{"compound": "Co₂Zr₂Sc₃", "system": "thin (001)-oriented layer, ~15 Å thick, indexed on the ordered crystal's axes, outermost Sc replaced by Lu", "method": "LDA+SOC", "density of states within about 0.2 eV of the Fermi level [states/eV per atom]": 1.284}
{"compound": "Sn₃Pd₄Mg₂", "system": "thin (001)-oriented layer, ~9 Å slab cut parallel to {0001} of the hexagonal parent structure, with Ga occupying the outermost Sn sites", "method": "MVS", "density of states within about 0.2 eV of the Fermi level [states/eV per atom]": 0.431}
{"compound": "tetragonal Zr₄Mg₃", "space_group": "I4/mmm", "method": "HSE06", "density of states within about 0.2 eV of the Fermi level [states/eV per atom]": 0.505}
{"compound": "monoclinic MoTaS₃Te", "space_group": "P2/m", "system": "2D slab, N = 3 layers", "method": "MS0", "density of states within about 0.2 eV of the Fermi level [states/eV per atom]": 0.459}
{"compound": "tetragonal Cu₆Pt(001)", "space_group": "I4/mmm", "system": "film thickness 11.4 Å", "method": "HSE06", "density of states within about 0.2 eV of the Fermi level [states/eV per atom]": 0.253}
{"compound": "cubic RhIrMnHf(110)", "space_group": "F-43m", "system": "film thickness 8.9 Å", "method": "LDA", "density of states within about 0.2 eV of the Fermi level [states/eV per atom]": 0.624, "spin polarisation near the Fermi level [%]": 9.56, "largest spin moment on one atom [μB]": 3.816}
{"compound": "tetragonal CuCsF₃(100)", "space_group": "P4/mbm", "system": "film thickness 12.9 Å", "method": "PBEsol", "density of states within about 0.2 eV of the Fermi level [states/eV per atom]": 0.201, "spin polarisation near the Fermi level [%]": 4.39, "largest spin moment on one atom [μB]": 0.147}
{"compound": "tetragonal Cu₃ScY₂(101)", "space_group": "P4/mmm", "system": "film thickness 9.6 Å", "method": "HSE06", "density of states within about 0.2 eV of the Fermi level [states/eV per atom]": 0.557}
{"compound": "Ni₅GeAs₂", "system": "thin (001)-oriented layer, ~11 Å thick, indexed on the ordered crystal's axes, outermost As replaced by P", "method": "PBEsol", "density of states within about 0.2 eV of the Fermi level [states/eV per atom]": 0.604}
{"compound": "Ga₃Ba", "system": "thin (10-11)-oriented layer, thickness ≈ 7 Å, Ge substituted for the outermost Ga", "method": "PBEsol", "density of states within about 0.2 eV of the Fermi level [states/eV per atom]": 0.329}
{"compound": "tetragonal Al₂GaCo₃(110)", "space_group": "P4/mmm", "system": "film thickness 8.0 Å", "method": "PBEsol", "density of states within about 0.2 eV of the Fermi level [states/eV per atom]": 0.766}
{"compound": "Al₂Zn₂Sr", "system": "thin (100)-oriented layer, ~8 Å thick, indexed on the ordered crystal's axes, outermost Al replaced by Ga", "method": "PBEsol", "remark": "doubtful", "density of states within about 0.2 eV of the Fermi level [states/eV per atom]": 0.466}
{"compound": "Ti3NbFe2", "space_group": "P4/mmm", "system": "(110) surface, 8.3 Å film", "method": "MGGAC", "density of states within about 0.2 eV of the Fermi level [states/eV per atom]": 0.882}
{"compound": "tetragonal cerium dicarbide(110)", "system": "film thickness 10.5 Å", "method": "HSE06", "density of states within about 0.2 eV of the Fermi level [states/eV per atom]": 0.610}
{"compound": "Ru2PtAl3", "space_group": "Cmmm", "system": "(010) surface, 12.6 Å film", "method": "LDA", "density of states within about 0.2 eV of the Fermi level [states/eV per atom]": 0.435}
{"compound": "tetragonal Al₂Y₄O(100)", "space_group": "I4/mmm", "system": "film thickness 11.4 Å", "method": "r²SCAN+rVV10", "density of states within about 0.2 eV of the Fermi level [states/eV per atom]": 0.732}
{"compound": "Ti5In4", "space_group": "I4/mmm", "system": "(110) surface, 14.3 Å film", "method": "LDA", "density of states within about 0.2 eV of the Fermi level [states/eV per atom]": 1.141}
{"compound": "orthorhombic ZnCo₂Hf₂(010)", "space_group": "Immm", "system": "film thickness 10.3 Å", "method": "PBEsol", "density of states within about 0.2 eV of the Fermi level [states/eV per atom]": 0.822}
{"compound": "tetragonal RuTa₂(110)", "space_group": "P4/mmm", "system": "film thickness 9.0 Å", "method": "AM05", "density of states within about 0.2 eV of the Fermi level [states/eV per atom]": 0.936}
{"compound": "tetragonal Ag₅ZrMg₄(110)", "space_group": "P4/mmm", "system": "film thickness 9.0 Å", "method": "PBEsol", "remark": "doubtful", "density of states within about 0.2 eV of the Fermi level [states/eV per atom]": 0.593}
{"compound": "monoclinic Al₂GaMg₂(100)", "space_group": "P2/m", "system": "film thickness 13.0 Å", "method": "r²SCAN+D3(BJ)", "density of states within about 0.2 eV of the Fermi level [states/eV per atom]": 0.381}
{"compound": "tetragonal Sn₂Mg₂Ba(100)", "space_group": "P4/nmm", "system": "film thickness 7.3 Å", "method": "HSE06", "density of states within about 0.2 eV of the Fermi level [states/eV per atom]": 0.286}
{"compound": "monoclinic Ir₈Fe₃(100)", "space_group": "C2/m", "system": "film thickness 12.2 Å", "method": "PBEsol", "density of states within about 0.2 eV of the Fermi level [states/eV per atom]": 1.174, "spin polarisation near the Fermi level [%]": -0.25, "largest spin moment on one atom [μB]": 2.797}
{"compound": "monoclinic MoTaSe₃Te", "space_group": "Cm", "system": "2D slab, N = 2 layers", "method": "r²SCAN+rVV10", "density of states within about 0.2 eV of the Fermi level [states/eV per atom]": 0.230}
{"compound": "rhombohedral Bi₂Sn₄P", "space_group": "R-3m", "method": "vdW-DF-cx", "density of states within about 0.2 eV of the Fermi level [states/eV per atom]": 0.461, "shear modulus (Hill average) [GPa]": 20.83, "Young's modulus (Hill average) [GPa]": 54.45, "elastic constant C11 [GPa]": 80.79, "elastic constant C12 [GPa]": 35.99, "elastic constant C13 [GPa]": 33.88}
{"compound": "rhombohedral BiInO₂(10-10)", "space_group": "R-3m", "system": "film thickness 8.7 Å", "method": "HSE06", "density of states within about 0.2 eV of the Fermi level [states/eV per atom]": 0.155}
{"compound": "Ba8ZnGa2", "space_group": "C2/m", "system": "(110) surface, 11.0 Å film", "method": "r2SCAN", "density of states within about 0.2 eV of the Fermi level [states/eV per atom]": 1.020}
{"compound": "monoclinic Ti₂NbHfC₄(010)", "space_group": "Cm", "system": "film thickness 7.8 Å", "method": "r²SCAN+D3(BJ)-ATM", "density of states within about 0.2 eV of the Fermi level [states/eV per atom]": 0.276}
{"compound": "tetragonal CoIrSrB₂(100)", "space_group": "I-4m2", "system": "film thickness 3.7 Å", "method": "r²SCAN+rVV10", "remark": "doubtful", "density of states within about 0.2 eV of the Fermi level [states/eV per atom]": 0.512}
{"compound": "tetragonal Ga₃FeSc₄(110)", "space_group": "P4/mmm", "system": "film thickness 4.5 Å", "method": "PBEsol", "density of states within about 0.2 eV of the Fermi level [states/eV per atom]": 0.783}
{"compound": "orthorhombic Al₃Cu₇Ag₂(010)", "space_group": "Imm2", "system": "film thickness 5.5 Å", "method": "PBEsol", "density of states within about 0.2 eV of the Fermi level [states/eV per atom]": 0.368}
{"compound": "tetragonal Cu₄Ni₂Y(101)", "space_group": "I4/mmm", "system": "film thickness 7.6 Å", "method": "mBEEF", "density of states within about 0.2 eV of the Fermi level [states/eV per atom]": 0.593}